DFT results

[LC-ωPBE-D3(BJ)/SMD//B3LYP-D4] wet-etch step in which aqueous HF cleaves the Si-H bond on silicon (modeled as the cluster Si(SiH₃)(OH)₂-H), with 3 extra explicit water molecules and 1 M etchant, via an associative route other than the lowest route identified (remark: this method missed its lab check): effective activation Gibbs energy at 25 °C (maximum rise above the lowest preceding minimum, reactants included) = 70.7 kJ/mol
[HSE06 on r2SCAN geometries] P6_3mc ZnO with a substitutional Sn_Zn concentration of 8.8×10²⁰ cm⁻³ (2.08% of Zn sites), without spin-orbit coupling, periodic arrangement of neutral dopant atoms, undoped bulk r2SCAN cell dimensions (remark: not checked against measurements): VBM energy of the doped crystal relative to the pristine VBM, after alignment at the host cores = -0.020 eV, fraction of spectral weight preserved at the valence band edge = 96 %, Sn contribution to the valence band maximum = 0.1 %
[r2SCAN] slab of Si(100)-(2×1) with each dimer atom capped by one H and HF subsequently added at an areal density of 1.7 nm⁻², recoil ejection of SiF2 from the surface, outward momentum normal to the surface imparted to the entire SiF₂ moiety, attached via 2 Si–Si bonds with its Si lying 1.38 Å beneath the topmost atom, 1.18 nm² simulation cell, 0 K: mean length of its Si-Si bonds to the surface (before the kick) = 2.34 Å, mean Si-F bond length within the group (before the kick) = 1.60 Å, initial net Bader charge of the group = -0.30 e
[PBEsol] Al adatom on Al-terminated Cmmm Al2Ti(110), unreconstructed face with the lowest-energy terminating layer, indexed with a < b (remark: not checked against measurements; this ideal face wouldn't be stable in equilibrium): effective formation energy, measured from the perfectly stoichiometric bulk crystal at 300 °C = 0.12 eV